Simulation summary

When C diffusion in bulk Ir is calculated with r2SCAN meta-GGA (remark: this method missed its lab check), the energy barrier for interstitial C migration is 1.55 eV.

We ran RPBE+D4 on C diffusion along the coincidence interface of Mo(110) with two sheets of graphene (matched at 16:22 surface cells, rotated by 6.2°, graphene strained by -0.1% and -2.6%) (remark: the same calculation in r2SCAN missed its lab check; an idealized interface; some host atoms leave their sites in the lowest form; its electronic state is unsure; its dispersion energy is unsure) and found that its C interstitial migration barrier along [-111] is 1.50 eV and its C interstitial migration barrier along [1-12] is 1.50 eV.